Simulation summary

compound  system  method  remark  isotropic ²⁹Si hyperfine coupling a [MHz]  axial ²⁹Si hyperfine coupling b (A∥ = a + 2b) [MHz]
4H-SiC  complex of arsenic incorporated on the silicon sublattice and chlorine incorporated on the carbon sublattice (AsSi–ClC), 4H polytype, charge -1, spin 1/2, on the hexagonal site of C and the hexagonal site of Si, about C1 symmetry, nucleus: Si with 4 C at 1.88 to 1.89 Å, 2.67 Å from the atom with the most spin  r2SCAN on HSE06 geometries  the isotropic part lacks core polarization  -24.3  -1.23
c-Si  complex of substitutional carbon and substitutional tellurium (CSi–TeSi), charge +1, spin 1/2, about C3v symmetry, nucleus: Si with 4 Si at 2.34 to 2.41 Å, 3.76 Å from the atom with the most spin, mean of 6 alike  r2SCAN on HSE06 geometries  sensitive to the k-mesh; the isotropic part lacks core polarization  -8.94  -1.16